Calculated properties

At the r2SCAN level, Er₂O₇V₂ [Fd3̄m, #227] (remark: 4f moments left out) shows a magnetic moment of 0.2 μ_B/atom.
At the the study of adsorption in BEEF-vdW (on RPBE's structures) level, the Ga₄Nb₅(101̄0) surface [P6₃/mcm, #193] shows a σ_BEEF-vdW(ΔE_ads(H)) of 0.06 eV, a σ(E_ads) of OH from the BEEF-vdW ensemble of 0.24 eV and a BEEF-vdW ensemble uncertainty in the adsorption energy difference between H and OH of 0.21 eV.
According to HSE06, AuPO₄ (gold(III) phosphate) [C2/c, #15] has a calculated direct band gap of 3.54 eV and a calculated SOC-corrected band gap of 3.62 eV.
At the r2SCAN level, Al₂InPd₈ [C2/m, #12] shows a magnetic moment of 0.0 μ_B/atom.
At the r2SCAN level, CoPd₂ [Immm, #71] shows an elastic shear modulus of 60 GPa and a Young's modulus (Y) of 160 GPa.
At the r2SCAN level, Nb2Ga3 [Fdd2] shows an enthalpy of formation of -0.4 eV/atom.
According to r2SCAN, LuPSe [Pnma, #62] has a ρ of 7.87 g/cm^3, an energy of cohesion of 4.93 eV/atom and a total DOS at the Fermi energy of 0.008 per eV per atom.
According to HSE06, CsAuSnSe3 [C2/m] has a calculated direct band gap of 1.93 eV and a calculated SOC-corrected band gap of 1.84 eV.
According to r2SCAN+rVV10, CeScSb [I4/mmm] has an elongation of the equilibrium crystal shape of 1, an equilibrium morphology flatness of 1.104, a fractional area of the dominant set of symmetry-equivalent faces on the Wulff polyhedron of 41 %, a surface energy weighted by Wulff facet area fractions of 1.09 J/m2, a formation energy of a 5 nm nanoparticle of -0.726 eV/atom and a particle sphericity from the Wulff construction of 0.95.
According to r2SCAN, the CuAl2-type NiZr₂(310) surface (non-spin-polarized) has an E_surf of 1.9 J/m2.
According to r2SCAN, InNZr₃ [Cmcm, #63] has a ρ of 7.21 g/cm^3, an E_hull (compound itself excluded from the hull) of -52 meV per atom, an energy of cohesion of 5.91 eV/atom and a total DOS at the Fermi energy of 0.48 per eV per atom.
At the RPBE level, the AsNi₆Si(112) surface [P4/mmm, #123] shows a RPBE ΔE_ads(*H) of -0.702 eV, a RPBE Ead(CO) of -1.68 eV and a H adsorption energy minus CO adsorption energy (RPBE) of 0.98 eV.